DFT results

Compound; Symmetry; Functional; Remark; Alloy formation enthalpy from the C2/m parent compounds Sc2AlN3 and Y2AlN3 [meV per atom]
YSc3Al2N6; Cm, #8; LDA; doubtful: it includes the strain energy of another functional's geometry; 29.16